| Formula | Symmetry | System | experimental value | Theory | Result |
|---|---|---|---|---|---|
| Ba2Bi2O2STe2 | C2/m | - | - | r²SCAN | electron effective mass 0.30 electron masses |
| Br2ILi | P63/mmc | - | - | rev-vdW-DF2 | formation energy -1.06 eV per atom |
| Cu2Hg2MgSr | P-3m1 | - | - | PET-OMAD-S (machine-learned potential) | bulk modulus 57 GPa |
| Cs2SrH4 | I4/mmm | - | - | HSE | calculated smallest direct gap 3.854 eV |
| GaAl3N4 | P3m1 | at 15 GPa | - | HSE06+BSE | refractive index at 589 nm with excitons 2.210 |
| AlBGa3Sb5 | Imm2 | - | - | TASK | hole mass (harmonic mean over directions) 0.106 m_e |
| AlAsSeZn | R3m | - | - | HSE | formation energy -0.75 eV per atom |
| HfMo5 | P4/mmm | - | - | r²SCAN | phonon-limited resistivity at 300 K 6.5 μΩ cm |
| InPO4 (indium orthophosphate) | Cmcm | fixed BiPO4 cell | unstrained InPO4 (orthorhombic, Cmcm): band gap = 4.5 eV | HSE | calculated band gap 2.49 eV |
| MgAg2TiS4 | I-42m | - | - | r²SCAN+D3(BJ) | hole mass (harmonic mean over directions) 2.049 m_e |
| Ga3AlN3Sb | P3m1 | - | - | LAK | density of states within about 0.2 eV of the Fermi level 0.109 states/eV per atom |
| LaPtAl3 | I4mm | - | - | PET-OMAD-S (machine-learned potential) | lowest optical phonon at the zone centre (negative if imaginary) 75.85 cm⁻¹ |